Simulation summary

With DD-PBE0 on HSE06 geometries, we obtain for V_Al–Y_Al in wurtzite AlN (charge -1, spin 1, about Cs symmetry, nucleus: Al with 4 N at 1.78 to 1.92 Å, 3.14 Å from the atom with the most spin, mean of 2 alike) (remark: the isotropic part lacks core polarization) an isotropic component of the aluminum-27 hyperfine interaction of -2.99 MHz and a b(²⁷Al) = (A_∥ − A_iso)/2 of 0.37 MHz.